Calculated properties

At the DFT (r2SCAN) level, Rh4HoB4 (space group P42/nmc) shows an unscreened intraband plasma energy of 3.74 eV, a minimum unscreened ħω_p over polarizations of 3.21 eV, a plasmonic figure of merit −ε′/ε″ at 633 nm of 0.03, an absorptance averaged over the solar spectrum in the opaque limit of 44 %, a visible light transmittance of a 10 nm film of 24 % and an average interband contribution to Im(ε) in the 800–2500 nm range of 32.
At the r2SCAN+rVV10 level, Sn8Sb3 (space group R-3m) shows an unscreened intraband plasma energy of 7.43 eV, a minimum unscreened ħω_p over polarizations of 7.31 eV, a lowest plasmon frequency of 14.30 eV, a plasmonic figure of merit −ε′/ε″ at 633 nm of 2.3, an absorptance averaged over the solar spectrum in the opaque limit of 12 % and a visible light transmittance of a 10 nm film of 17 %.
At the r2SCAN+rVV10 level, SnPd3Ba2Sb4 (space group P-4m2) shows an unscreened intraband plasma energy of 3.12 eV, a minimum unscreened ħω_p over polarizations of 1.49 eV, a lowest plasmon frequency of 11.88 eV, an absorptance averaged over the solar spectrum in the opaque limit of 46 %, a visible light transmittance of a 10 nm film of 33 % and a width of the hyperbolic frequency range of 0.00 eV.
At the DFT (r2SCAN) level, Ir3RuY4 (space group I4/mmm) shows an unscreened intraband plasma energy of 4.92 eV, a minimum unscreened ħω_p over polarizations of 4.85 eV, a lowest plasmon frequency of 11.18 eV, a plasmonic figure of merit −ε′/ε″ at 633 nm of 0.70, an absorptance averaged over the solar spectrum in the opaque limit of 37 % and a visible light transmittance of a 10 nm film of 45 %.
At the DFT (r2SCAN) level, HfFe4Sn (space group F-43m) shows an unscreened intraband plasma energy of 2.44 eV, a lowest plasmon frequency of 17.70 eV, a plasmonic figure of merit −ε′/ε″ at 633 nm of 0.05, an absorptance averaged over the solar spectrum in the opaque limit of 42 %, a visible light transmittance of a 10 nm film of 19 % and an average interband contribution to Im(ε) in the 800–2500 nm range of 40.
According to DFT (r2SCAN), Ta4LaGe2 (space group Cmmm) has an unscreened intraband plasma energy of 3.90 eV, a minimum unscreened ħω_p over polarizations of 2.80 eV, a lowest plasmon frequency of 16.25 eV, an absorptance averaged over the solar spectrum in the opaque limit of 45 %, a visible light transmittance of a 10 nm film of 25 % and a width of the hyperbolic frequency range of 0.00 eV.
According to DFT (r2SCAN), Sr2MgRh2 (space group Immm) has an unscreened intraband plasma energy of 3.86 eV, a minimum unscreened ħω_p over polarizations of 3.14 eV, a lowest plasmon frequency of 6.15 eV, a plasmonic figure of merit −ε′/ε″ at 633 nm of 0.08, an absorptance averaged over the solar spectrum in the opaque limit of 48 % and a visible light transmittance of a 10 nm film of 35 %.
At the DFT (r2SCAN) level, Zr2SnGeTe2 (space group P-4m2) shows an unscreened intraband plasma energy of 1.83 eV, a minimum unscreened ħω_p over polarizations of 0.84 eV, a lowest plasmon frequency of 17.25 eV, an absorptance averaged over the solar spectrum in the opaque limit of 51 %, a visible light transmittance of a 10 nm film of 22 % and a width of the hyperbolic frequency range of 0.35 eV.